Simulation summary

| compound | symmetry | system | method | median free path ℓ of the phonons that carry heat [nm] | thermal-conductivity-weighted median phonon group velocity [km/s] | median τph (heat carriers) [ps] |
|---|---|---|---|---|---|---|
| Mg(IO3)2 | P2_1 | temperature: 600 K | r2SCAN meta-GGA | 10 | 2.3 | 4.3 |
| SrSbO2Cl | Cmcm | temperature: 600 K | r2SCAN meta-GGA | 6.8 | 2.5 | 3.2 |
| 1T-ZrSe2 | P-3m1 | at 300 K | r2SCAN+rVV10 | 53 | 2.7 | 17 |
| Sr2MgMoO6 double perovskite | P2_1/c | temperature: 300 K | r2SCAN meta-GGA | 3.4 | 2.6 | 2.0 |
| CaY2Te2Se2 | P2/m | temperature: 600 K | r2SCAN+rVV10 | 13 | 1.8 | 7.3 |
| Sr2Ca(BO3)2 | C2/m | at 300 K | r2SCAN meta-GGA | 16 | 3.3 | 4.2 |
| CoZrSbO6 | P42nm | at 600 K | r2SCAN+U | 12 | 3.6 | 3.5 |
| La3YO6 | Ia-3 | temperature: 600 K | r2SCAN meta-GGA | 39 | 2.6 | 11 |
| Dy3NiGaS7 | P6_3 | temperature: 300 K | r2SCAN meta-GGA | 37 | 2.2 | 15 |
| BaSi(BO3)2 | R-3 | temperature: 600 K | r2SCAN meta-GGA | 3.5 | 3.4 | 1.1 |
| CuCrTeO6 | P4_2nm | temperature: 300 K | r2SCAN meta-GGA | 39 | 3.7 | 9.1 |
| MnScAlS4 | Imma | temperature: 300 K | r2SCAN meta-GGA | 130 | 3.3 | 27 |
| ZnMn(CO3)2 | R-3 | temperature: 300 K | r2SCAN+U | 15 | 3.2 | 4.2 |
| Ho2O2Se | P-3m1 | temperature: 600 K | r2SCAN meta-GGA | 20 | 2.3 | 9.1 |
| MgCoF6 | R-3 | temperature: 600 K | r2SCAN+U | 14 | 3.3 | 3.6 |
| Y6WO12 | R-3 | temperature: 300 K | r2SCAN meta-GGA | 43 | 3.3 | 11 |
| MoN2 | P-6m2 | temperature: 300 K | r2SCAN meta-GGA | 300 | 5.4 | 49 |
| Tm2SiO5 | P21/c | at 600 K | r2SCAN meta-GGA | 16 | 2.7 | 5.1 |
| SrP3 | C2/m | temperature: 300 K | r2SCAN meta-GGA | 37 | 2.9 | 11 |
| C40 TaGe2 | - | temperature: 300 K | r2SCAN meta-GGA | 43 | 2.8 | 16 |
| BiBO3 | P2_1/c | temperature: 300 K | r2SCAN meta-GGA | 11 | 1.9 | 6.3 |
| Cs2U2O7 | C2/m | temperature: 300 K | r2SCAN meta-GGA | 2.7 | 1.9 | 1.3 |
| RuTa2O7F | Cmmm | at 300 K | r2SCAN meta-GGA | 29 | 3.7 | 5.6 |
| luzonite-type In0.25Ga0.75P | - | temperature: 600 K | r2SCAN meta-GGA | 240 | 2.9 | 88 |